{"compound": "W2ZnSi3", "space_group": "P4mm", "method": "PET-OMat-S (machine-learned potential)", "compression modulus [GPa]": 180}
{"compound": "Cr3WCu4Al4", "space_group": "I4mm", "method": "MACE-MPA-0 (machine-learned potential)", "compression modulus [GPa]": 168}
{"compound": "NiNb₄", "space_group": "#69", "method": "PBEsol", "compression modulus [GPa]": 190}
{"compound": "Na5PS", "space_group": "P4/mmm", "method": "PBEsol", "compression modulus [GPa]": 29}
{"compound": "Sc2Co4BCSi2", "space_group": "Amm2", "method": "PBEsol", "compression modulus [GPa]": 205}
{"compound": "Al3NP2", "space_group": "Imm2", "method": "vdW-DF2", "compression modulus [GPa]": 94}
{"compound": "ordered HfS₀.₅SeTe₀.₅", "space_group": "#156", "method": "HSE06+D3(BJ)", "compression modulus [GPa]": 40}
{"compound": "Cu₅Sc", "space_group": "#191", "method": "PBEsol", "compression modulus [GPa]": 137}
{"compound": "As₂S₂Se", "space_group": "#166", "method": "LDA", "compression modulus [GPa]": 48}
{"compound": "OsNbP", "space_group": "#216", "method": "HSE12", "compression modulus [GPa]": 246}
{"compound": "La2ScAg", "space_group": "P4mm", "method": "PBEsol", "compression modulus [GPa]": 37}
{"compound": "CaNiOS", "space_group": "Cmc21", "method": "MACE-MPA-0 (machine-learned potential)", "compression modulus [GPa]": 62}